| Crystal | Space group | System | Method | Mean atomic volume [Å³ per atom] |
|---|---|---|---|---|
| Ge3C | R3m | at 8 GPa | LDA | 15.2 |
| NaLiMg₂F₆ | No. 38 | (100)-plane biaxial strain: -1% | PET-OMat-S (machine-learned potential) | 10.8 |
| In₃AsSb₂ | No. 8 | atomic ordering with Cm symmetry | SevenNet-l3i5 (machine-learned potential) | 34.2 |
| TiSi₂O₆ | No. 5 | (001)-plane biaxial strain: +0.75% | rigid-ion Morse (force field) | 14.6 |